Computed values

At the r2SCAN level, cleavage along a (100) plane doped with Pb at Mo sites in Mo (molybdenum) (#229) (lead sheet concentration 2.52/nm², equivalent to 1 in every 4 primitive planar cells, neutral supercell, split at an interlayer distance of 1.58 Å) (remark: not checked against measurements; r2SCAN probably overstates the clean faces' magnetism) shows a change in the rigid work of separation per Pb atom (from the pure crystal's) of -3.67 eV, a peak traction (in rigid separation) of 34.8 GPa and a relative change in the peak traction (from the pure crystal's) of -18.8 %.